* ordered Hf0.5Zr0.5O2 (Pc), H_i-F_O, at an O site coordinated by 1 Hf and 2 Zr (mean distance 2.11 Å), magnetic moment 0 μB in charge state +2 and 1 μB in charge state +1: HSE06 (remark: one charge is never the lowest (negative U); the pair isn't bound at some charges; from an extrapolated curve; such values missed their lab check) relaxation energy (charge +1, from the geometry of charge +2) 0.83 eV, Huang Rhys factor (charge +1, from the geometry of charge +2) 19
* 4H-SiC, V_Si-As_Si, h and k Si sites, moment 2 μB for q = +1 and 3 μB for q = 0, metastable structure for q = +1: DD-r2SCAN (remark: the same atoms are lower as another defect; may be a broken-symmetry spin state; the spin is unsure; such values missed their lab check) relaxation energy (charge +1, from the geometry of charge 0) 0.30 eV, Huang Rhys factor (charge +1, from the geometry of charge 0) 5.3, effective phonon energy (charge +1, along the +1/0 configuration coordinate) 47 meV, relaxation energy (charge 0, from the geometry of charge +1) 0.27 eV, Huang Rhys factor (charge 0, from the geometry of charge +1) 5.0, effective phonon energy (charge 0, along the +1/0 configuration coordinate) 44 meV